*Ru(C₂H₄) → *Ru + *C₂H₄ on Ru(101̄5); optB88-vdW//rev-vdW-DF2 (remark: this method puts whole depositions too far uphill); reaction energy for separately adsorbed reactants and products -0.10 eV
pristine Mo(110), reaction Hf(NMe2)4 → Hf(NMe2)3* + NMe2* (Hf(NMe2)4 = tetrakis(dimethylamido)hafnium) at a full inhibitor layer of trimethoxy(propyl)silane (bound by Si(nPr)(OMe)3 → SiC5H13O2* + CH2O* + ½ H2; 2.0 per nm²), 1.54 nm² supercell; r2SCAN+rVV10 (remark: not checked against measurements; the inhibitors move aside, over an unknown barrier); energy change of reaction from isolated reactants to adsorbed products -0.23 eV
low-density amorphous SiO₂, reaction Si-O + HF → Si-F + H-O of one molecule with one Si-O bond, single typical site: bond length 1.62 Å, Si under attack with 4 O neighbors, departing O with 2 Si neighbors and a bond angle of 129°; r2SCAN on r2SCAN+rVV10 geometries (remark: the same calculation in r2SCAN+rVV10 missed its lab check on reaction energies; the glass is a bond-switching model); reaction energy relative to the gas-phase molecule and the pristine glass (negative = exothermic) 0.34 eV
amorphous-phase HfO₂, reaction Hf-O + CH3OH → Hf-OCH3 + H-O of one molecule with one Hf-O bond, 3-bond average, typical sites; r2SCAN on r2SCAN+rVV10 geometries (remark: the same calculation in r2SCAN+rVV10 missed its lab check on reaction energies; a learned potential made the glass; the search is unsure in glasses with a metal; many such bonds gave no path; at some sites the attacked bond doesn't fully break); reaction energy relative to the gas-phase molecule and the pristine glass (negative = exothermic) 3.69 eV
Si₂₈B₆P₄O₇₅ model of BPSG with three B and two P for every 14 Si, reaction B-O + NH3 → B-NH2 + H-O of one molecule with one B-O bond, for cleavage of one typical 1.35 Å bond between the B under attack (bound to 3 O) and the departing O (bound to 1 B and 1 Si, bond angle 149°); r2SCAN+rVV10 (remark: this method missed its lab check on reaction energies; the glass is a bond-switching model); reaction energy relative to the gas-phase molecule and the pristine glass (negative = exothermic) 0.14 eV